Calculated properties

- SbTe5 (P2/m), Sn substituting for Sb, 1 in 4: DFT-r2SCAN substitution energy -0.31 eV
- PbB2Se4 (I422, tetragonal), P_Se, site fraction 1/16: r2SCAN+rVV10 substitution energy 1.58 eV